DFT results

Task: estimate the r²SCAN on HSE06 geometries result for an oxygen divacancy in o-HfO2 [#29] (charge +1, spin 1/2, on the O site with 3 Hf at a mean 2.10 Å and the O site with 4 Hf at a mean 2.18 Å, about C1 symmetry, nucleus: Hf with 6 O at 2.10 to 2.21 Å, with the most spin) (remark: hardly checked against measurements for such a metal; the electron may be partly the host's own; the orbital term is left out, and may be large; the isotropic part lacks core polarization).
Answer: isotropic ¹⁷⁷Hf hyperfine coupling a 171 MHz and axial ¹⁷⁷Hf hyperfine coupling b (A∥ = a + 2b) 11.5 MHz